Calculated properties

r2SCAN+rVV10 gives the added Co atom (originally bonded to 4 Cl) carrying 2 CH3 (the surface has 2 Cl fewer) on CoCl2(10-14) with one added CoCl2 unit (1.49 nm² cell) (remark: another spin state is close in energy) a QTAIM charge of the Co atom of 0.76 e, a total ligand charge by Bader partitioning of -0.36 e, a displacement of the Co atom away from the surface of -0.05 angstrom, a shortest Co-surface bond distance, d_min of 2.29 angstrom and a residual coordination number of the Co atom to the surface of 2.